Computed values

With PBE+D3(BJ), we obtain for Hf2ZrSSe5 in P3m1 a volume of 23.8 Å³ per atom.

With PBE, we obtain for HfNi<sub>3</sub>Zr<sub>2</sub> in Amm2 a calculated band gap of 0.00 eV.